DFT results

crystal & space group & system & functional & remark & result \\
\hline
In2MoSbO8 & Cmmm & - & HSE06 & - & net moment 0.08 μB/atom \\
IrO2 & P42/mnm & +4.5% shear strain between [110] and [001] & HISS & - & density of states within about 0.2 eV of the Fermi level 0.340 states/eV per atom; energy relative to the unstrained cell 8.166 meV/atom; shear stress 5.152 GPa \\
Ag2BaGeS3Se & P2_1 & biaxially strained by -1% in the (100) plane & HSE12 & - & theoretical smallest direct gap 1.923 eV \\
Cd3Se2Te & P3m1 & - & LDA & - & volume 28.7 Å³/atom \\
NaAc2FeSe6 & Fm-3m & - & BEEF-vdW & - & net moment 0.26 μB/atom \\
RhIrCr6 & Pm-3 & biaxially strained by +1% in the (001) plane & r²SCAN & doubtful & energy relative to the unstrained cell 3.704 meV/atom \\
Ca2ZnNSb & P21/m & +1% biaxial strain in the (100) plane, other dimensions held & PET-OMAD-S (machine-learned potential) & - & energy relative to the unstrained cell 1.667 meV/atom; mean in-plane stress, positive in tension 1.215 GPa \\
Ir4Pd4Si3Ge & I4mm & - & PET-OMat-S (machine-learned potential) & - & volume 15.4 Å³/atom \\
PbSi6C3Ge4 & R3m & - & LDA & - & density of states within about 0.4 eV of the Fermi level 0.108 states/eV per atom \\
AlFe7 & I4/mmm & - & LDA & - & elastic constant C13 193.8 GPa; elastic constant C33 305.1 GPa; elastic constant C44 164.9 GPa; largest spin moment on one atom 2.189 μB; magnetocrystalline anisotropy (positive for an easy axis) -0.010 meV/atom; magnetocrystalline anisotropy per volume (positive for an easy axis) -0.158 MJ/m³ \\
Na2LiNiH6 & Fm-3m & - & LDA & - & density of states within about 0.2 eV of the Fermi level 0.250 states/eV per atom \\
SrBaKO6At & F-43m & - & DD-PBE0 & - & theoretical smallest direct gap 4.136 eV \\